DFT results

We ran HSE06 on r²SCAN+rVV10 geometries on an M-phase (P21/c) ZrO2 (-111) film with 3 layers of metal ions and vacuum on both sides (uncapped, lattice free to relax in plane, pre-relaxation areas) (remark: not checked against measurements; the k-mesh can miss a band edge) and found that its mean IE of the two faces is 7.63 eV, its electron affinity averaged over both surfaces is 2.47 eV and its calculated Eg (counting any surface states) is 5.16 eV. We ran one-shot HSE06 on r²SCAN+rVV10 orbitals and geometries on an M-phase (P21/c) Hf0.5Zr0.5O2 (-111) film with 5 layers of metal ions and vacuum on both sides (1 H2O adsorbed on each side of the slab per 44 Å² cell, alternating Hf and Zr cation planes) (remark: this method missed its lab check; sensitive to the arrangement of H; the k-mesh can miss a band edge) and found that its ionisation potential from the bulk valence band maximum at the higher-vacuum-level face is 7.75 eV and its bulk-referenced ionization potential on the side with the lower vacuum level is 7.18 eV. We ran one-shot HSE06 on r²SCAN+rVV10 orbitals and geometries on a free-standing (001) film of 4 cation layers cut from polar orthorhombic (Pca21) HfO2 (polar axis c, bare, faces named by its polarization as cut) (remark: not checked against measurements; the film left that phase as it relaxed, and what it became depends on the search; the k-mesh can miss a band edge) and found that its ionisation energy of the positively polarised face is 8.00 eV, its IP (P⁻ surface) is 8.00 eV, its EA (positive polar face) is 2.25 eV, its electron affinity (EA) on the face with negative polarisation charge is 2.25 eV and its calculated Eg (counting any surface states) is 5.76 eV.